CH3NC(CH3)NCH2* + O* -> CH3NC(CH3)NCH* + OH* on Ru (10-15)
functional: harmonic transition-state theory on r2SCAN+rVV10//rev-vdW-DF2
remark: the same calculation in rev-vdW-DF2 missed its lab check on barriers
log10 of the forward rate constant in s⁻¹ (200 °C, per site at unit coverages): -4.9
log10 of the forward rate constant in s⁻¹ (300 °C, per site at unit coverages): -1.8
log10 of the forward rate constant in s⁻¹ (400 °C, per site at unit coverages): 0.4
log10 of the backward rate constant in s⁻¹ (300 °C, per site at unit coverages): 1.1

MoF* + * → Mo* + F* on Mo(111), with * a surface site
functional: harmonic transition-state theory on rev-vdW-DF2
remark: this method missed its lab check on barriers
log10 of the forward rate constant in s⁻¹ (200 °C): 7.8
log10 of the forward rate constant in s⁻¹ (300 °C): 8.7
log10 of the forward rate constant in s⁻¹ (400 °C): 9.3
log10 of the backward rate constant in s⁻¹ (300 °C, per site at unit coverages): 10.8